Relaxed structures from a DFT study of a Ge vacancy near the interface of SiO2 on Ge(001)

They can include metastable forms and reference structures, such as a clean host or a free molecule. Learned potentials proposed many of the starting structures, and made any amorphous part.

A periodic cell (Ge191H8O142Si60, charge -3, net moment 1 μB), relaxed in HSE06:
401
Lattice="11.3532 11.3532 0 -11.3532 11.3532 0 -0.0758 -0.4005 28.642" pbc="T T T"
O -0.02 5.702 0.374
O -5.718 11.209 0.375
O 5.634 11.216 0.363
O -0.018 17.047 0.374
Ge -1.511 10.11 0.64
Ge 9.833 10.103 0.657
Ge -4.422 6.866 0.795
Ge -4.415 18.224 0.794
Ge -1.073 4.379 0.886
Ge -1.074 15.727 0.89
Ge 3.651 3.675 1.047
Ge 4.51 10.043 1.044
Ge 6.69 12.463 1.037
Ge 3.652 15.035 1.049
Ge 1.144 6.786 1.143
Ge -6.846 10.04 1.052
Ge -4.663 12.456 1.051
Ge -9.358 13.188 1.103
Ge 1.999 13.194 1.102
Ge 1.14 18.131 1.153
Ge -2.92 5.467 2.156
Ge -0.181 8.571 2.16
Ge -2.917 16.823 2.157
Ge -0.182 19.919 2.167
Ge 0.052 2.729 2.302
Ge -5.706 8.323 2.322
Ge 5.651 8.33 2.317
Ge -2.911 11.258 2.274
Ge 8.436 11.269 2.277
Ge 0.053 14.078 2.304
Ge 2.721 5.457 2.425
Ge -8.506 11.282 2.376
Ge 2.849 11.284 2.369
Ge -5.892 14.073 2.374
Ge 5.463 14.075 2.37
Ge 2.719 16.807 2.435
Ge -1.544 7.022 3.585
Ge -1.545 18.372 3.591
Ge 4.189 6.937 3.715
Ge -4.261 9.763 3.722
Ge 1.325 9.836 3.651
Ge 7.091 9.768 3.72
Ge -1.464 12.673 3.664
Ge 9.889 12.678 3.663
Ge -4.329 15.467 3.659
Ge 7.025 15.466 3.659
Ge 4.186 18.288 3.723
Ge 1.324 21.188 3.656
Ge 1.322 4.114 3.88
Ge -7.138 12.618 3.886
Ge 4.217 12.618 3.879
Ge 1.321 15.461 3.885
Ge -0.139 5.618 5.114
Ge -2.88 8.355 5.15
Ge 2.737 8.39 5.085
Ge -0.063 11.241 5.112
Ge 11.291 11.247 5.112
Ge -2.906 14.065 5.1
Ge 8.45 14.069 5.101
Ge -5.724 16.886 5.123
Ge 5.634 16.885 5.126
Ge -0.137 16.967 5.116
Ge -2.884 19.712 5.147
Ge 2.739 19.744 5.091
Ge -5.689 11.171 5.183
Ge 5.663 11.174 5.181
Ge -8.586 14.044 5.248
Ge 2.77 14.038 5.249
Ge -1.519 4.165 6.533
Ge 1.329 6.983 6.544
Ge -7.183 9.778 6.545
Ge -1.464 9.8 6.544
Ge 4.171 9.775 6.539
Ge -1.523 15.518 6.532
Ge 1.326 18.337 6.543
Ge -1.464 21.153 6.539
Ge 1.329 1.272 6.598
Ge -4.324 6.955 6.557
Ge 7.027 6.956 6.551
Ge -4.289 12.634 6.563
Ge 1.327 12.623 6.598
Ge 7.07 12.63 6.56
Ge -7.135 15.482 6.584
Ge 4.218 15.481 6.583
Ge -0.087 2.741 7.953
Ge -2.919 5.545 7.994
Ge 2.762 5.55 7.963
Ge -5.759 8.366 7.959
Ge -0.066 8.391 7.997
Ge 5.587 8.359 7.956
Ge -8.588 11.204 7.987
Ge -2.889 11.206 7.975
Ge 2.756 11.19 7.982
Ge 8.474 11.211 7.976
Ge -5.73 14.042 7.994
Ge 5.634 14.046 7.988
Ge -0.097 14.086 7.953
Ge -2.927 16.897 7.989
Ge 2.769 16.91 7.961
Ge -0.062 19.753 7.994
Ge 1.364 4.108 9.393
Ge 4.19 6.947 9.39
Ge -1.495 6.962 9.417
Ge -4.36 9.806 9.375
Ge 1.344 9.801 9.431
Ge 7.011 9.786 9.361
Ge -7.165 12.618 9.407
Ge 4.191 12.611 9.384
Ge -1.499 12.663 9.373
Ge 9.887 12.652 9.373
Ge -4.321 15.475 9.412
Ge 1.349 15.478 9.377
Ge 7.036 15.472 9.419
Ge -1.498 18.319 9.4
Ge 4.179 18.323 9.392
Ge 1.346 21.163 9.422
Ge -0.041 -0.063 10.825
Ge 2.764 2.675 10.837
Ge -0.053 5.528 10.815
Ge 5.581 5.509 10.822
Ge -8.547 8.419 10.814
Ge -2.95 8.395 10.804
Ge 2.778 8.362 10.81
Ge 8.416 8.393 10.812
Ge -5.759 11.194 10.844
Ge 5.6 11.184 10.812
Ge -0.099 11.257 10.806
Ge -2.933 14.021 10.821
Ge 2.764 14.03 10.798
Ge 8.471 14.038 10.807
Ge -0.061 16.894 10.809
Ge 5.6 16.899 10.81
Ge -1.438 4.062 12.234
Ge 1.382 6.942 12.227
Ge -4.379 6.997 12.25
Ge 6.994 6.958 12.225
Ge -1.577 9.879 12.2
Ge 9.825 9.879 12.171
Ge 7.045 12.6 12.197
Ge -1.477 15.432 12.197
Ge 4.196 15.443 12.203
Ge 1.371 18.352 12.175
Ge 4.179 9.77 12.256
Ge -7.252 9.876 12.31
Ge -9.903 12.551 12.332
Ge 1.34 12.633 12.253
Ge -4.409 12.682 12.261
Ge -7.085 15.365 12.251
Ge -2.91 5.512 13.543
Ge -0.092 8.459 13.495
Ge -0.044 19.865 13.512
Ge 2.814 5.45 13.589
Ge 5.636 13.996 13.609
Ge -2.931 16.835 13.57
Ge 2.782 16.89 13.572
Ge -0.003 2.659 13.694
Ge 5.56 8.34 13.708
Ge -5.792 8.45 13.687
Ge -3.04 11.226 13.691
Ge 2.722 11.164 13.68
Ge 8.412 11.229 13.704
Ge -0.088 14.027 13.695
Ge -5.99 13.761 13.839
Ge -8.29 11.474 13.955
Ge -1.464 6.977 14.838
Ge -1.435 18.33 14.772
Ge -4.335 15.319 14.885
Ge -4.284 4.082 14.99
Ge -9.918 9.829 15.017
Ge 4.161 12.609 15.031
Ge 1.306 15.569 15.036
Ge -1.465 1.257 15.138
Ge 1.485 4.039 15.119
Ge 4.149 6.874 15.103
Ge -7.235 6.982 15.055
Ge 1.313 9.713 15.104
Ge 6.973 9.769 15.122
Ge -1.545 12.6 15.109
Ge -4.574 9.964 15.213
Ge 0.399 6.064 16.151
Ge -2.782 8.527 16.203
Ge 0.37 17.546 16.18
Ge -2.643 19.803 16.245
Ge 2.228 7.791 16.307
Ge -7.948 14.008 16.296
Ge -2.595 14.412 16.347
Ge 3.016 14.359 16.275
Ge -5.819 16.577 16.334
Ge 5.439 16.68 16.301
Ge 2.209 19.242 16.297
Ge -2.558 3.046 16.381
H -1.487 4.13 16.54
Ge -0.393 10.887 16.471
Ge 5.532 11.229 16.516
H -1.489 15.467 16.493
Ge -0.295 22.218 16.471
Ge -6.3 11.618 16.582
O -1.491 9.562 16.807
O 4.219 15.521 16.845
O -1.442 20.929 16.828
O 4.296 4.113 16.909
O 6.614 12.337 17.369
O -4.894 12.402 17.433
O -0.437 6.019 17.744
O -3.164 7.631 17.684
O -5.046 5.751 17.799
H 2.51 8.144 17.77
O 4.606 10.43 17.829
O 2.428 13.71 17.83
O -4.875 17.039 17.79
O -0.478 17.403 17.752
O -3.081 19.011 17.753
H 2.518 19.511 17.771
O -6.915 10.542 17.946
O -8.827 13.651 17.857
O -2.961 14.025 18.046
O -2.998 2.728 18.083
O 5.715 8.093 18.145
O -5.687 8.217 18.09
O -0.052 -0.035 18.188
O -0.114 11.32 18.184
Si -4.506 7.15 18.409
Si 6.95 7.079 18.445
Si -4.3 13.317 18.604
Si 7.048 13.293 18.594
O 1.375 4.543 18.724
O 1.23 15.842 18.798
Si 5.179 9.389 18.93
Si -6.25 9.476 18.933
O 5.877 14.313 19.001
Si 2.291 3.271 19.094
Si 0.222 5.581 19.139
O -5.347 14.432 19.091
Si 2.234 14.637 19.129
Si 0.134 16.956 19.166
O 8.963 10.568 19.339
O -2.428 10.507 19.365
Si -0.831 10.724 19.506
Si 10.565 10.749 19.506
O 3.583 15.344 19.634
O 3.62 3.901 19.738
O 6.407 10.019 19.744
O -5.011 10.065 19.769
O 0.846 6.886 19.878
O -0.26 9.268 19.903
O 7.321 12.463 19.948
O 0.814 18.238 19.891
O -0.265 20.634 19.932
O -4.173 7.071 20.019
O -7.289 8.863 20.006
O 4.074 8.898 19.987
O -3.991 12.477 19.951
O -0.855 4.874 20.104
Si 5.071 15.084 20.138
O -0.991 16.322 20.122
O -4.061 18.386 20.055
Si -3.74 10.914 20.203
Si 7.651 10.909 20.195
Si -6.222 15.137 20.204
O 1.6 2.454 20.319
O 1.699 13.741 20.368
O 5.65 16.514 20.519
O -5.763 16.632 20.532
O -0.514 0.422 20.73
O -0.548 11.75 20.729
Si 0.525 8.193 20.766
Si 0.51 19.545 20.788
Si -4.446 5.921 21.127
O -1.811 2.672 21.237
O -3.194 4.917 21.24
O -1.801 14.024 21.199
Si -4.456 17.282 21.174
Si -1.725 4.285 21.31
O 1.881 8.891 21.319
Si -1.785 15.632 21.33
O -3.288 16.184 21.323
Si -7.943 8.386 21.378
Si 3.418 8.412 21.366
O 1.87 20.218 21.351
O 3.39 6.793 21.521
O 5.038 14.284 21.55
O 3.378 18.115 21.506
O -6.159 14.382 21.641
O -3.52 10.66 21.782
O 7.88 10.652 21.769
Si -0.9 1.484 21.868
Si 1.636 2.928 21.859
O 1.698 4.572 21.856
Si -0.933 12.822 21.857
Si 1.632 14.24 21.905
O 1.692 15.885 21.851
O -0.261 7.685 22.1
O -0.283 19.028 22.115
O 0.381 2.194 22.546
Si 2.684 5.705 22.5
O 0.355 13.515 22.541
Si 2.675 17.032 22.485
O -4.835 6.418 22.635
O -7.166 9.059 22.632
O 4.202 9.1 22.606
O -1.012 4.644 22.727
O 6.52 6.456 22.673
O -8.447 13.793 22.715
O -1.045 15.974 22.737
O 2.858 13.781 22.838
Si -7.092 14.64 22.932
Si 4.239 14.613 22.916
Si -3.19 11.439 23.149
Si 8.209 11.427 23.141
O 9.69 12.046 23.062
O -1.711 12.063 23.057
O 3.87 4.843 23.201
O 3.876 16.177 23.168
O -4.202 12.672 23.407
O 7.195 12.661 23.381
O 1.778 6.587 23.512
O 1.766 17.908 23.499
Si 0.383 7.42 23.565
O -6.498 11.488 23.579
O 4.874 11.515 23.561
Si 0.376 18.75 23.571
Si -6.996 9.997 23.933
Si 4.371 10.025 23.917
O -3.007 5.371 24.137
O 5.127 14.087 24.134
Si -1.422 5.178 24.184
Si -4.274 6.342 24.157
O 0.645 8.862 24.235
Si -5.574 12.627 24.247
Si 5.823 12.64 24.218
O -6.301 14.06 24.195
Si -1.435 16.512 24.199
O -3.017 16.725 24.165
Si -4.277 17.703 24.197
O 0.64 20.187 24.248
O 7.998 10.378 24.349
O -3.38 10.39 24.361
O -0.66 6.575 24.456
O -0.658 17.901 24.468
O -3.798 7.824 24.551
O 7.558 7.822 24.613
O -8.433 10.176 24.633
O 2.932 10.197 24.616
O -5.846 9.391 24.91
O 5.52 9.416 24.895
Si -4.244 9.26 25.121
Si 7.118 9.277 25.132
Si -9.716 9.493 25.314
Si 1.648 9.516 25.3
O -1.118 4.16 25.408
O -5.206 5.747 25.367
O -1.131 15.489 25.417
O -5.216 17.094 25.394
O -5.259 12.358 25.818
O 6.117 12.377 25.792
O -3.051 13.791 26.076
O 8.314 13.811 26.065
O 2.215 8.333 26.245
O -10.55 10.57 26.196
O 0.817 10.593 26.185
O 2.204 19.664 26.261
Si -2.139 3.706 26.582
H -1.717 7.906 26.638
Si -2.15 15.037 26.594
H -1.713 19.308 26.628
O -3.827 9.308 26.691
O 7.529 9.36 26.703
Si -4.807 4.997 26.769
Si -4.475 13.41 26.766
Si 6.891 13.427 26.753
O -5.339 14.796 26.835
O 6.024 14.812 26.822
Si -4.816 16.333 26.79
O -3.179 4.929 26.92
O -3.188 16.259 26.937
Si -2.699 8.516 27.559
Si 8.649 8.538 27.557
Si 2.441 8.359 27.837
Si -10.547 10.853 27.795
Si 0.814 10.868 27.786
O -1.405 3.256 27.935
O -1.408 14.593 27.946
Si 2.439 19.703 27.851
O 5.938 5.735 28.097
O -5.406 5.762 28.069
O -9.693 12.193 28.072
O 1.668 12.207 28.068
H 3.921 3.623 28.248
O -7.414 8.801 28.21
O 3.942 8.8 28.204
O -4.156 12.83 28.219
O 7.197 12.838 28.205
H 3.924 14.99 28.251
O 2.053 6.922 28.415
O 2.065 18.266 28.437
O -9.894 9.508 28.472
O 1.466 9.521 28.459
O -0.61 11.022 28.524
O 10.736 11.01 28.534
O -3.341 18.783 28.517
O -3.324 7.447 28.572

A periodic cell (Ge191H8O142Si60, charge -4), relaxed in HSE06:
401
Lattice="11.3532 11.3532 0 -11.3532 11.3532 0 -0.0758 -0.4005 28.642" pbc="T T T"
O -0.018 5.699 0.372
O -5.717 11.211 0.369
O 5.636 11.216 0.364
O -0.016 17.048 0.368
Ge -1.513 10.108 0.644
Ge 9.832 10.102 0.657
Ge -4.418 6.866 0.79
Ge -4.417 18.222 0.792
Ge -1.072 4.377 0.886
Ge -1.074 15.729 0.883
Ge 3.651 3.674 1.047
Ge -6.845 10.041 1.049
Ge 4.511 10.044 1.049
Ge -4.664 12.459 1.05
Ge 6.692 12.463 1.04
Ge 3.651 15.035 1.049
Ge 1.144 6.785 1.144
Ge -9.358 13.187 1.103
Ge 1.998 13.194 1.104
Ge 1.14 18.131 1.153
Ge -2.919 5.467 2.155
Ge -0.18 8.57 2.162
Ge -2.918 16.822 2.155
Ge -0.182 19.92 2.167
Ge 0.054 2.729 2.303
Ge -5.704 8.324 2.317
Ge 5.653 8.329 2.317
Ge -2.913 11.261 2.275
Ge 8.438 11.268 2.278
Ge 0.051 14.081 2.301
Ge 2.722 5.457 2.425
Ge -8.505 11.282 2.375
Ge 2.849 11.285 2.37
Ge -5.893 14.073 2.376
Ge 5.465 14.076 2.369
Ge 2.719 16.808 2.435
Ge -1.544 7.021 3.586
Ge -1.545 18.372 3.59
Ge 4.191 6.936 3.716
Ge -4.262 9.764 3.722
Ge 1.327 9.836 3.652
Ge 7.094 9.766 3.721
Ge -1.464 12.675 3.663
Ge 9.891 12.676 3.665
Ge -4.329 15.467 3.659
Ge 7.025 15.466 3.66
Ge 4.187 18.289 3.721
Ge 1.325 21.187 3.656
Ge 1.324 4.113 3.882
Ge -7.139 12.617 3.887
Ge 4.219 12.619 3.879
Ge 1.319 15.463 3.883
Ge -0.137 5.617 5.115
Ge -2.881 8.356 5.149
Ge 2.74 8.389 5.085
Ge -0.062 11.243 5.112
Ge 11.293 11.246 5.115
Ge -2.906 14.066 5.102
Ge 8.451 14.068 5.102
Ge -5.722 16.885 5.126
Ge 5.634 16.887 5.125
Ge -0.138 16.969 5.116
Ge -2.88 19.71 5.149
Ge 2.741 19.745 5.091
Ge -5.689 11.172 5.186
Ge 5.665 11.171 5.178
Ge 2.771 14.041 5.244
Ge -8.585 14.043 5.251
Ge -1.518 4.163 6.534
Ge 1.332 6.982 6.544
Ge -7.184 9.779 6.549
Ge -1.464 9.802 6.543
Ge 4.178 9.772 6.538
Ge -1.523 15.52 6.533
Ge 1.326 18.34 6.544
Ge -1.461 21.151 6.543
Ge 1.331 1.271 6.603
Ge -4.325 6.956 6.557
Ge -4.289 12.634 6.566
Ge 1.332 12.625 6.593
Ge 7.068 12.627 6.557
Ge -7.132 15.48 6.588
Ge 4.214 15.486 6.582
Ge -4.322 18.307 6.553
Ge -0.091 14.088 7.948
Ge -0.086 2.74 7.957
Ge -2.919 5.546 7.992
Ge 2.763 5.548 7.966
Ge -5.757 8.367 7.962
Ge -0.066 8.391 7.995
Ge 5.59 8.353 7.959
Ge -8.587 11.204 7.994
Ge -2.888 11.207 7.978
Ge 2.761 11.189 7.975
Ge 8.473 11.21 7.975
Ge -5.73 14.04 8.002
Ge 5.631 14.046 7.98
Ge -2.927 16.894 7.997
Ge 2.768 16.918 7.965
Ge -0.058 19.754 8.002
Ge 1.367 4.107 9.397
Ge 4.197 6.938 9.396
Ge -1.495 6.961 9.414
Ge -4.36 9.807 9.379
Ge 1.353 9.799 9.422
Ge 7.014 9.782 9.363
Ge -7.164 12.616 9.418
Ge 4.192 12.612 9.38
Ge -1.487 12.665 9.367
Ge 9.882 12.65 9.371
Ge -4.319 15.469 9.423
Ge 1.347 15.483 9.379
Ge 7.03 15.471 9.409
Ge -1.497 18.318 9.406
Ge 4.176 18.333 9.399
Ge 1.348 21.166 9.434
Ge -0.043 -0.053 10.83
Ge 2.759 2.673 10.847
Ge -0.054 5.529 10.813
Ge 5.573 5.491 10.842
Ge -8.534 8.439 10.836
Ge -2.945 8.395 10.801
Ge 2.779 8.356 10.803
Ge 8.415 8.389 10.821
Ge 5.6 11.183 10.81
Ge -0.09 11.252 10.796
Ge -2.921 14.012 10.821
Ge 2.765 14.032 10.795
Ge 8.465 14.042 10.798
Ge -0.06 16.897 10.821
Ge 5.603 16.902 10.804
Ge -5.753 11.196 10.855
Ge -1.446 4.06 12.224
Ge 1.394 6.934 12.223
Ge 6.991 6.949 12.232
Ge -4.382 7 12.246
Ge 4.179 9.767 12.249
Ge -1.563 9.879 12.19
Ge 9.827 9.882 12.173
Ge 1.341 12.634 12.246
Ge 7.046 12.6 12.191
Ge -1.481 15.432 12.206
Ge 4.197 15.446 12.197
Ge 1.376 18.36 12.18
Ge -7.244 9.9 12.35
Ge -9.912 12.558 12.348
Ge -4.391 12.678 12.264
Ge -7.093 15.345 12.284
Ge -2.901 5.523 13.529
Ge -0.083 8.454 13.478
Ge -0.036 19.876 13.52
Ge 2.786 5.431 13.61
Ge 5.639 14 13.602
Ge -2.947 16.821 13.589
Ge 2.788 16.893 13.574
Ge 0.002 2.699 13.697
Ge 5.55 8.333 13.707
Ge -5.759 8.462 13.701
Ge -3.039 11.191 13.687
Ge 2.723 11.165 13.672
Ge 8.413 11.234 13.707
Ge -0.09 14.019 13.697
Ge -5.992 13.707 13.856
Ge -8.272 11.535 14.002
Ge -1.452 6.979 14.831
Ge -1.435 18.33 14.768
Ge -4.364 15.3 14.906
Ge -4.278 4.091 14.973
Ge -9.906 9.847 15.029
Ge 4.164 12.61 15.023
Ge 1.307 15.567 15.033
Ge -1.458 1.272 15.126
Ge 4.135 6.869 15.1
Ge -7.222 6.989 15.051
Ge 1.314 9.713 15.091
Ge 6.968 9.765 15.114
Ge -1.553 12.583 15.098
Ge 1.469 4.046 15.182
Ge -4.543 9.948 15.26
Ge 0.388 6.073 16.133
Ge -2.758 8.508 16.181
Ge 0.374 17.548 16.174
Ge -2.643 19.808 16.24
Ge 2.215 7.794 16.302
Ge -7.975 14.005 16.289
Ge -2.609 14.386 16.347
Ge 3.02 14.358 16.271
Ge 5.445 16.676 16.294
Ge 2.216 19.244 16.294
Ge -2.56 3.054 16.374
Ge -5.855 16.568 16.35
H -1.493 4.14 16.543
Ge -0.393 10.876 16.464
Ge 11.054 10.877 16.471
Ge 5.531 11.227 16.512
Ge -6.338 11.569 16.547
H -1.502 15.441 16.505
O -1.469 9.539 16.819
O 4.228 15.514 16.842
O -1.458 20.95 16.824
O 4.246 4.146 16.948
O 6.621 12.325 17.371
O -4.962 12.419 17.42
O -0.439 6.027 17.739
O -3.149 7.609 17.668
O -0.473 17.405 17.749
O -5.027 5.721 17.793
H 2.511 8.167 17.759
O 4.601 10.444 17.834
O 2.436 13.707 17.83
O -4.878 17.053 17.782
O -3.079 19.021 17.754
H 2.522 19.494 17.773
O 2.49 2.302 17.867
O -6.914 10.504 17.964
O -2.967 13.969 18.042
O -3.016 2.746 18.077
O 5.717 8.112 18.14
O -5.68 8.177 18.091
O -0.066 -0.026 18.193
O -0.106 11.317 18.179
Si -4.484 7.124 18.396
Si 6.947 7.09 18.436
Si -4.335 13.302 18.588
Si 7.046 13.291 18.59
O 1.405 4.585 18.742
O 1.218 15.826 18.8
Si -6.241 9.438 18.933
Si 5.175 9.4 18.93
O 5.856 14.285 19.01
Si 2.274 3.276 19.096
Si 0.225 5.599 19.131
O -5.327 14.464 19.089
Si 2.234 14.631 19.127
Si 0.127 16.947 19.161
O -2.435 10.534 19.351
O 8.966 10.547 19.36
Si -0.838 10.737 19.497
Si 10.569 10.741 19.51
O 3.576 15.351 19.636
O 3.61 3.843 19.792
O -4.997 10.011 19.777
O 6.397 10.033 19.754
O 0.836 6.909 19.877
O -0.282 9.284 19.929
O -4.054 12.458 19.942
O 7.342 12.466 19.945
O 0.813 18.22 19.899
O -0.247 20.625 19.915
O -4.146 7.042 20.009
O -7.275 8.822 20.014
O 4.072 8.898 19.987
O -0.848 4.886 20.101
Si 5.062 15.075 20.14
O -1.006 16.313 20.11
O -4.073 18.399 20.051
Si -3.754 10.906 20.193
Si 7.651 10.911 20.2
Si -6.216 15.138 20.207
O 1.536 2.481 20.314
O 1.707 13.733 20.369
O 5.656 16.499 20.52
O -5.787 16.649 20.52
O -0.506 0.397 20.75
O -0.556 11.77 20.718
Si 0.518 8.206 20.772
Si 0.515 19.537 20.783
Si -4.432 5.902 21.119
O -1.78 2.665 21.229
O -3.19 4.888 21.244
O -1.831 14.026 21.204
Si -4.476 17.292 21.162
Si -1.71 4.279 21.302
O 1.877 8.902 21.322
Si -1.806 15.636 21.32
O -3.307 16.195 21.313
Si -7.937 8.366 21.383
Si 3.412 8.414 21.364
O 1.876 20.202 21.354
O 3.378 6.796 21.523
O 3.378 18.096 21.521
O 5.016 14.28 21.556
O -6.106 14.406 21.657
O -3.52 10.662 21.775
O 7.872 10.658 21.777
Si -0.882 1.475 21.876
Si 1.63 2.933 21.854
O 1.686 4.577 21.879
Si -0.95 12.829 21.852
Si 1.624 14.233 21.904
O 1.683 15.877 21.855
O -0.257 7.686 22.109
O -0.289 19.034 22.111
Si 2.682 5.706 22.506
O 0.337 13.523 22.535
Si 2.663 17.021 22.496
O 0.397 2.179 22.567
O -4.825 6.405 22.627
O -7.165 9.043 22.64
O 4.2 9.098 22.606
O -1.007 4.638 22.725
O 6.504 6.462 22.667
O -8.426 13.792 22.666
O -1.06 15.984 22.724
O 2.842 13.771 22.849
Si -7.08 14.643 22.919
Si 4.223 14.605 22.925
Si -3.197 11.438 23.143
Si 8.208 11.435 23.146
O -1.717 12.063 23.055
O 9.69 12.051 23.069
O 3.871 4.842 23.201
O 3.858 16.166 23.189
O -4.209 12.668 23.409
O 7.194 12.669 23.387
O 1.787 6.594 23.526
O 1.75 17.901 23.504
Si 0.388 7.419 23.571
O -6.499 11.477 23.58
O 4.876 11.511 23.56
Si 0.365 18.751 23.567
Si -6.996 9.987 23.935
Si 4.37 10.023 23.916
O -3 5.368 24.137
O 5.115 14.08 24.141
Si -1.415 5.171 24.182
Si -4.269 6.336 24.151
O 0.641 8.861 24.243
Si -5.581 12.622 24.247
Si 5.82 12.638 24.22
O -6.319 14.05 24.197
Si -1.45 16.516 24.188
O -3.032 16.726 24.157
Si -4.289 17.708 24.188
O 0.634 20.185 24.248
O -3.385 10.385 24.355
O 7.995 10.386 24.355
O -0.653 6.567 24.46
O -3.8 7.82 24.546
O -0.676 17.906 24.46
O 7.555 7.827 24.601
O -8.435 10.169 24.633
O 2.932 10.198 24.614
O -5.847 9.384 24.916
O 5.517 9.416 24.896
Si -4.244 9.255 25.118
Si 7.116 9.279 25.131
Si -9.719 9.49 25.313
Si 1.65 9.517 25.302
O -1.115 4.151 25.406
O -5.202 5.74 25.36
O -1.141 15.491 25.404
O -5.224 17.103 25.39
O -5.264 12.357 25.819
O 6.116 12.374 25.794
O -3.057 13.792 26.072
O 8.316 13.806 26.065
O 2.22 8.336 26.247
O -10.551 10.57 26.194
O 0.819 10.595 26.186
O 2.198 19.661 26.26
Si -2.136 3.701 26.581
H -1.706 7.912 26.636
Si -2.155 15.04 26.586
H -1.711 19.309 26.627
O -3.82 9.306 26.687
O 7.528 9.353 26.701
Si -4.804 4.994 26.765
Si -4.48 13.413 26.763
Si 6.892 13.424 26.754
O -5.344 14.801 26.826
O 6.027 14.809 26.82
Si -4.821 16.338 26.784
O -3.176 4.924 26.916
O -3.193 16.263 26.927
Si -2.692 8.516 27.556
Si 8.65 8.535 27.557
Si 2.442 8.36 27.84
Si -10.549 10.854 27.794
Si 0.812 10.869 27.787
Si 2.438 19.704 27.85
O -1.402 3.254 27.935
O -1.408 14.6 27.935
O 5.934 5.737 28.092
O -5.403 5.761 28.064
O -9.695 12.193 28.07
O 1.664 12.209 28.069
H 3.92 3.621 28.247
O -7.416 8.807 28.203
O 3.942 8.8 28.209
O -4.161 12.838 28.218
O 7.199 12.835 28.205
H 3.92 14.988 28.25
O 2.052 6.923 28.414
O 2.069 18.267 28.438
O -9.896 9.508 28.469
O 1.466 9.522 28.459
O -0.614 11.019 28.52
O 10.733 11.009 28.528
O -3.339 18.776 28.513
O -3.317 7.437 28.558
